First-principles data

tetragonal dizinc titanate was studied in r²SCAN, where its ρ_calc equals 5.34 g/cm3, its decomposition energy ΔEd (compound minus competing phases) equals 13 meV per atom and its cohesive energy equals 5.07 eV/atom. When Zn2TiO4 (spinel, Fd-3m) is measured, the density is 5.12 g/cm³.